Computed values

1. Hf4GaPbAs6 in I-42m: DFT (r2SCAN) softest optical mode frequency at q = 0 (negative if unstable) 56.09 cm^-1
2. V3Mo2 in Fmmm: DFT (PBEsol) V/N 13.8 Å³/atom
3. BaIn2Te4 in P4/nbm: PET-OMAD-S (machine-learned potential) V/N 36.3 Å³/atom
4. CrB-type ScSi, under an applied pressure of 7.5 GPa: hybrid DFT (HSE06) V/N 16.9 Å³/atom
5. R-Nb2O5 in C2/m: hybrid DFT (HSE06) softest optical mode frequency at q = 0 (negative if unstable) 130.4 cm^-1
6. NiPtF6 in R-3, (10-10) plane strained biaxially by -1.5%: hybrid DFT (HSE06) softest optical mode frequency at q = 0 (negative if unstable) 143.1 cm^-1
7. YBiV2O8 in I-4m2: hybrid DFT (HSE06) (remark: doubtful: it includes the strain energy of another functional's geometry) YVO4–BiVO4 mixing energy (I41/amd endmembers as reference) 5.104 meV atom⁻¹
8. VRu2Si in P4/mmm: BEEF-vdW computed E_gap 0.00 eV
9. In4PSb3 in R3m, -4.5% biaxial strain in the (0001) plane, other dimensions held: DFT (r2SCAN) nearest-neighbor distance averaged over all atoms 2.654 Å, d_min(Sb–first shell) 2.720 Å, d_max from Sb to its first coordination shell 2.781 Å
10. AgZn2InS4 in I-42m: hybrid DFT (HSE06) computed E_gap 2.20 eV; vs measured: Ag0.5In0.5ZnS2 (alloy): optical gap = 1.95 eV (solid solution of ZnS and AgInS2)
11. CrSnS2 in R-3m: HSE12s (remark: not the ground state) near-Fermi-level density of states (DOS, window half-width ≈ 0.2 eV) 0.126 states/eV per atom, spin polarisation of the electronic states near the Fermi level 0.25 %, largest local spin magnetic moment μ_spin 2.991 Bohr magnetons
12. β-Nb2N in P-31m: DFT (PBEsol) near-Fermi-level density of states (DOS, window half-width ≈ 0.2 eV) 0.392 states/eV per atom